Simulation summary

## Zr2InMg in P4/mmm, on the lattice of Zr2InAl
r²SCAN results
mean distance to the nearest neighbour: 3.059 Å
mean distance from the Mg site to its 12 nearest neighbours: 3.090 Å

## Ga<sub>5</sub>AlN<sub>4</sub>As<sub>2</sub> in P3m1, constrained to the Ga<sub>5</sub>AlN<sub>4</sub>P<sub>2</sub> lattice
r²SCAN results
mean distance to the nearest neighbour: 2.004 Å
mean distance from the As site to its 4 nearest neighbours: 2.309 Å

## AgPbAlTe3 in Cm, on the lattice of AgCdAlTe3
HSE results
mean distance to the nearest neighbour: 2.653 Å
mean distance from the Pb site to its 4 nearest neighbours: 3.058 Å

## W<sub>3</sub>SSe<sub>5</sub> in P3m1, constrained to the Zr<sub>3</sub>SSe<sub>5</sub> lattice
rVV10 results
mean distance to the nearest neighbour: 2.631 Å
mean distance from the W site to its 6 nearest neighbours: 2.639 Å

## Ca<sub>2</sub>LaSc in P4mm, constrained to the Ca<sub>2</sub>LaY lattice
r²SCAN results
mean distance to the nearest neighbour: 3.590 Å
mean distance from the Sc site to its 12 nearest neighbours: 3.638 Å

## SrZrO3 in Pnma, +4.5% shear strain between [010] and [100]
r²SCAN results
mean distance to the nearest neighbour: 2.181 Å
shortest distance from Sr to its first shell of neighbours: 2.519 Å
longest distance from Sr to its first shell of neighbours: 2.967 Å

## strontium hexafluorotitanate in Fm-3m, constrained to the SrGeF<sub>6</sub> lattice
HSE results
mean distance to the nearest neighbour: 1.919 Å
mean distance from the Ti site to its 6 nearest neighbours: 1.855 Å

## Pt<sub>3</sub>TeS<sub>5</sub> in Cm, +3% axial strain along [010] at fixed cross-section
r2SCAN+D3(BJ) results
mean distance to the nearest neighbour: 2.421 Å
shortest distance from Pt to its first shell of neighbours: 2.364 Å
longest distance from Pt to its first shell of neighbours: 2.633 Å

## δ-tungsten mononitride, (10-10) in-plane biaxial strain of +2%, no out-of-plane cell relaxation
r²SCAN results
mean distance to the nearest neighbour: 2.213 Å
shortest distance from W to its first shell of neighbours: 2.213 Å
longest distance from W to its first shell of neighbours: 2.228 Å

## Al2PtPd in P4/mmm, on the lattice of Mg2PtPd
r²SCAN results
mean distance to the nearest neighbour: 2.725 Å
mean distance from the Al site to its 12 nearest neighbours: 2.824 Å

## Sr<sub>2</sub>Cd<sub>4</sub>AlInSi<sub>2</sub> in C2, constrained to the Sr<sub>2</sub>Zn<sub>4</sub>AlInSi<sub>2</sub> lattice
r²SCAN results
mean distance to the nearest neighbour: 2.655 Å
mean distance from the Cd site to its first shell of neighbours: 2.648 Å

## ScNaSe<sub>2</sub> in R3m, constrained to the ScAgSe<sub>2</sub> lattice
r²SCAN results
mean distance to the nearest neighbour: 2.647 Å
mean distance from the Na site to its 4 nearest neighbours: 2.744 Å

## aluminum monoselenide in Fm-3m, constrained to the InSe lattice
r²SCAN results
mean distance to the nearest neighbour: 2.931 Å
mean distance from the Al site to its 6 nearest neighbours: 2.931 Å

## ZrPtSSe<sub>3</sub> in Pm, constrained to the TiPtSSe<sub>3</sub> lattice
r2SCAN+D3(BJ) results
mean distance to the nearest neighbour: 2.484 Å
mean distance from the Zr site to its 6 nearest neighbours: 2.633 Å

## Ge<sub>2</sub>SiN<sub>4</sub> in Fd-3m, (111) in-plane biaxial strain of +3%, no out-of-plane cell relaxation
r²SCAN results
mean distance to the nearest neighbour: 1.885 Å
shortest distance from Ge to its first shell of neighbours: 2.020 Å
longest distance from Ge to its first shell of neighbours: 2.024 Å

## CaAcGaO<sub>4</sub> in I4mm, constrained to the SrAcGaO<sub>4</sub> lattice
r²SCAN results
mean distance to the nearest neighbour: 2.118 Å
mean distance from the Ca site to its 9 nearest neighbours: 2.666 Å